r²SCAN gives B4Fe2Nd3Ni9 in #191 a ρ_calc of 8.25 g/cm^3 and a DOS at E_F of 0.476 per eV per atom. r²SCAN+rVV10 predicts that Bi2ILiO6 in #146 has a ρ_calc of 6.69 g/cm^3, an E_compound − E_competing phases of 140 meV per atom and an atomisation energy per atom of 3.61 eV per atom. r²SCAN gives CaGeSi3 in #160 a ρ_calc of 3.03 g/cm^3 and a DOS at E_F of 0.05 per eV per atom. r²SCAN predicts that Lu2CoSi3 in P6/mmm has a ρ_calc of 7.92 g/cm^3, an atomisation energy per atom of 5.28 eV per atom and a DOS at E_F of 0.45 per eV per atom. r²SCAN gives H3LiMn in #161 a ρ_calc of 2.46 g/cm^3, an E_compound − E_competing phases of 50 meV per atom and an atomisation energy per atom of 2.54 eV per atom. r²SCAN predicts that BCuF4 in #63 has a ρ_calc of 3.49 g/cm^3, an E_compound − E_competing phases of 74 meV per atom and an atomisation energy per atom of 4.67 eV per atom. r²SCAN predicts that RbRuO4 in I41/a has a ρ_calc of 3.71 g/cm^3, an E_compound − E_competing phases of -15 meV per atom and an atomisation energy per atom of 4.29 eV per atom. Experimentally, B4Ce (P4/mbm) has a density of 5.74 g/cm³ (tetragonal, pycnometry). GGA-PBE predicts that B4Ce in #127 has a ρ_calc of 5.81 g/cm^3, an E_compound − E_competing phases of -104 meV per atom, an atomisation energy per atom of 6.50 eV per atom and a DOS at E_F of 0.66 per eV per atom. GGA-PBE predicts that B2LiNi3 in #66 has a ρ_calc of 5.77 g/cm^3, an E_compound − E_competing phases of 47 meV per atom, an atomisation energy per atom of 5.03 eV per atom and a DOS at E_F of 0.36 per eV per atom. r²SCAN+U predicts that MnO4Sc2 in #227 has a ρ_calc of 4.01 g/cm^3 and an E_compound − E_competing phases of 0 meV per atom. r²SCAN gives CdSb2Sr in #62 a ρ_calc of 6.09 g/cm^3, an E_compound − E_competing phases of 12 meV per atom, an atomisation energy per atom of 2.69 eV per atom and a DOS at E_F of 0.069 per eV per atom. r²SCAN predicts that Bi2O2S in #58 has a ρ_calc of 8.87 g/cm^3, an E_compound − E_competing phases of -29 meV per atom and an atomisation energy per atom of 3.68 eV per atom.